Simulation summary

BLYP predicts that monoclinic Li2Pb2Se3 (C2/m, monoclinic) has a formation energy from the elements of -0.93 eV/atom.